Simulation summary

hydrogen-passivated (2×1) reconstruction of the silicon (001) surface, outside the reaction site, reaction C2H5* → H* + C2H4(g) (β-hydride elimination; the group's β H atom goes to the Si atom that bore the alkyl) at the two atoms of one dimer (Si-C2H5 and Si-H), 2.36 nm² cell; RPBE//r2SCAN+rVV10 (remark: not checked against measurements); activation barrier 3.36 eV; Eb,rev referenced to the adsorbed products 2.21 eV
SiO2(101) surface in the α-cristobalite phase with a silanol number of 4.9 OH/nm² (single silanols), etch step (*O)3Si(CH3) + HCl(g) → (*O)3SiCl + CH4(g) (HCl replacing CH3), 1.63 nm² cell; HSE06-D3(BJ)//r2SCAN+rVV10 with a ωB97M-V cluster correction (remark: r2SCAN+rVV10 missed its lab check on barriers); activation energy from the adsorbed state 2.13 eV; barrier height relative to the separated reactants 1.73 eV; reverse activation barrier with respect to the adsorbed final state 2.73 eV